Computed values

- YCo9Si2 (space group I41/amd, tetragonal): r2SCAN CIELAB a* − b* 2.6
- Ti4NbIn3 (space group I4/mmm): r2SCAN CIELAB a* − b* -7.9
- HfNb3C4 (space group Pm-3m, cubic): r2SCAN CIELAB a* − b* 3.6
- NiAs-type PdSb: r2SCAN CIELAB a* − b* -13.2
- Sc2TiIr5B2 (space group P4/mbm): r2SCAN CIELAB a* − b* 0.2
- Zr3AlN (space group Cmcm, orthorhombic): r2SCAN CIELAB a* − b* -4.2
- Co3AlSi5 (space group Imm2, orthorhombic): r2SCAN CIELAB a* − b* 10.3
- Zr5Sn3Si (space group P63/mcm, hexagonal): r2SCAN+rVV10 CIELAB a* − b* -3.8
- Mg2Pd3In3 (space group R-3m, rhombohedral): r2SCAN CIELAB a* − b* -26.5
- fluorite-type CoSi2 (space group Fm-3m, cubic), wavelength: 633, thickness: 10: PBEsol CIELAB a* − b* 13.4
- FeCo5Ga4 (space group R-3m, rhombohedral), wavelength: 633, thickness: 10: r2SCAN CIELAB a* − b* -12.1
- Zr2CuGeSi3 (space group Cmcm, orthorhombic): r2SCAN CIELAB a* − b* -2.1
- Re2SbO6 (space group C2/c, monoclinic): r2SCAN CIELAB a* − b* 10
- MnPt3 (space group I4/mmm, tetragonal): r2SCAN CIELAB a* − b* -1.0
- HgBiAs (space group P3m1, trigonal): r2SCAN+rVV10 CIELAB a* − b* 0.5